{"formula": "a-InGaZnO4 model prepared by cooling at 3 K/ps", "case": "Zn atom (bonded to 5 O at 1.91 to 2.27 Å), defect-free, quenched sample 8", "xc": "LAK on r²SCAN geometries", "remark": "such values missed their lab check; a learned potential made the glass", "QCC C_Q for Zn-67 [MHz]": 17.1}